First-principles data

Formula & Symmetry & Method & Modulus of rigidity [GPa] & Elastic modulus (E) [GPa] & Negative ratio of transverse to axial strain & D_calc [g/cm^3] & K [GPa] & AU \\
\hline
Ba₆Cu₃N₅ & P4₂mc & r2SCAN meta-GGA & 19.2 & 51.5 & 0.34 & 5.71 & 54.2 & 0.32 \\